Simulation summary

We ran r²SCAN on an extra Be atom in amorphous Ti47N33O20 (relaxed from the largest voids, mean over sites) (remark: a learned potential made the glass) and found that its magnetic moment of Be (at the easiest hop's saddle) is 0 μB and its distance from Be to its nearest atom (at the easiest hop's saddle) is 1.60 Å.
When the etch step CF3I(g) → CF3 (on 1 O) + I (on 2 Hf), with the surface's O-Hf and Hf-O formed, and O-Hf and Hf-O parted (CF3I breaking its C-I bond) on clean m-HfO2(001) (lateral cell area of 1.06 nm²) is calculated with r2SCAN+rVV10 (remark: not checked against measurements; the surface is metastable, as it has a lower form), the activation barrier (from the adsorbed state) is 1.61 eV, the transition-state energy (relative to the separated reactants) is 0.82 eV, the reverse barrier is 3.99 eV and the overall barrier (largest rise from any state to a later one) is 1.61 eV.
We ran RPBE//rev-vdW-DF2 on RhF6 adsorbed on Rh(111) precovered with 6.0 CH3 per nm² (1.01 nm² cell) (remark: the same calculation in rev-vdW-DF2 missed its lab check on clean surfaces; the search may have missed a lower arrangement of the layer) and found that its adsorption energy (negative if bound) is -3.23 eV and its change in adsorption energy from the clean surface (positive if weaker) is -0.17 eV.
We ran RPBE//rev-vdW-DF2 on MoO2Br2* → MoOBr2* + O* on Mo-precovered, Si-terminated Mo3Si(110) (17.7 Mo/nm²) (simulation cell of 1.35 nm² in the surface plane) (remark: the barrier may be too high, as the path starts above the reactants' lowest state; the clean surface's value is doubtful) and found that its energy of the transition state less that on the clean surface, both relative to the gas is -4.50 eV.